{"formula": "tetragonal Ir2Ni2Tb2As3(001)", "sg": "I-4m2, no. 119", "xc": "RPBE", "adsorption energy of N by RPBE [eV]": 0.66}